Simulation summary

Rh3Ru (Pm-3m) by optB86b-vdW → mean atomic volume 13.7 Å3/atom
ordered Hg0.8Zn0.2S (I-4m2), +1% strain applied along the [100] axis by Stillinger-Weber (force field) (remark: without LO-TO splitting) → ω_max(Γ) 428 cm-1
BeZn4S5 (I-4m2) by GGA-PBEsol (remark: without LO-TO splitting) → ω_max(Γ) 560 cm-1
LiLa2TaO6 (P2_1/c) by vdW-DF (remark: doubtful: it includes the strain energy of another functional's geometry) → formation energy from the elements -3.34 eV per atom
LaYPdZn (F-43m) by GGA-PBEsol → N(E) within ~0.2 eV of EF 0.721 states/eV per atom, average Fermi velocity 3.863 10⁵ m/s, G_VRH 20.18 GPa, Young's modulus (Voigt–Reuss–Hill average) 55.43 GPa, elastic modulus C11 98.18 GPa, elastic modulus C12 60.15 GPa
ordered In0.8Ga0.2As (Imm2), -1% strain applied along the [100] axis by r²SCAN → mean atomic volume 27.1 Å3/atom
Sb4Se3 (Pnma) by r2SCAN+D3(BJ) → lattice parameter a 9.665 Å, b-axis length 8.690 Å, lattice parameter c 10.94 Å, mass density 5.234 g/cm3, avg. NN distance rNN 2.576 Å, shortest Sb–neighbor distance in the first coordination shell 2.558 Å
V2Ta3 (R-3m) by HSE → mean atomic volume 16.2 Å3/atom
Mg3Mn2HgTe6 (P3m1) by GGA-PBEsol (remark: not the ground state) → G_VRH 11.18 GPa, Young's modulus (Voigt–Reuss–Hill average) 30.65 GPa, elastic modulus C11 56.60 GPa, elastic modulus C12 34.66 GPa, elastic modulus C13 28.41 GPa, elastic modulus C33 59.74 GPa
ordered AlP0.4As0.2Sb0.4 (R3m) by MACE-MPA-0 (machine-learned potential) → lowest q = 0 optical phonon frequency ν_opt (minus sign if imaginary) 44.69 cm-1
K2ScH5 (P4/mmm) by r²SCAN → mass density 1.363 g/cm3, avg. NN distance rNN 2.216 Å, lattice parameter a 6.336 Å, lattice parameter c 3.889 Å, average distance from the Sc site to its 6 nearest neighbors 1.962 Å
hexagonal-diamond Ge (P6_3/mmc) by r²SCAN → G_VRH 54.64 GPa, Young's modulus (Voigt–Reuss–Hill average) 130.6 GPa, elastic modulus C11 152.9 GPa, elastic modulus C12 37.78 GPa, elastic modulus C13 21.83 GPa, elastic modulus C33 173.6 GPa; vs measured: Ge (Fd-3m): shear modulus = 54.8 GPa, Young's modulus = 129 GPa
GeSi2 (I-4m2) by GGA-PBEsol → elastic modulus C33 144.2 GPa, elastic modulus C44 71.29 GPa, Voigt-Reuss-Hill Poisson ratio ν_VRH 0.220, Vickers hardness HV from an empirical formula 8.898 GPa, longitudinal acoustic velocity (polycrystalline average) 6.925 km/s, polycrystalline transverse sound velocity 4.150 km/s
half-Heusler ScPtSb (F-43m), biaxially strained by -3% in the (110) plane by SCAN+rVV10 → mean atomic volume 20.0 Å3/atom
SrAu2In (R-3m) by GGA-PBEsol → elastic modulus C13 33.22 GPa, elastic modulus C33 46.50 GPa, elastic modulus C44 21.49 GPa, Drude plasma energy ħω_p averaged over directions 6.407 eV, intraband plasma frequency ωp (E ∥ ab) 7.202 eV, bare c-axis plasma frequency ωp,c 4.402 eV
V3Al (P4/mmm) by HSE → mean atomic volume 13.6 Å3/atom